Task: estimate the OFR2 result for Ca4Bi2AsPO12 (Cm).
Answer: formation enthalpy -2.35 eV/atom

Q: What does DFT (r2SCAN) give for Cd on the Mg site in rhombohedral Mg2AuZn3 (No. 166) (substituted fraction x = 1/8)?
A: The substitutional energy is 0.50 eV.